First-principles data

Calculations on ZrCl4 adsorbed on bare β-Mo2N(001) (coverage 0.69 per nm², intact) with vdW-DF2 (remark: the surface is metastable, as it has a lower form) yield a shortest bond from adsorbate Zr to surface Mo of 3.04 Å.